Simulation summary

* EuAg2Si2 in I4/mmm: HSE electronic density of states near the Fermi level (within about 0.2 eV) 0.266 states/eV per atom, spin polarization near the Fermi level 4.51 %, maximum local spin moment 6.931 μB
* Al3AsSb2 in I-4m2: optB86b-vdW (remark: without LO-TO splitting) highest optical phonon frequency at Γ 347 cm-1
* Sr2H3Br in P-3m1: SOGGA average volume per atom 17.2 A^3/atom
* TiTaCu in P4/nmm, at a pressure of 3 GPa: GGA-PBEsol electronic density of states near the Fermi level (within about 0.2 eV) 0.892 states/eV per atom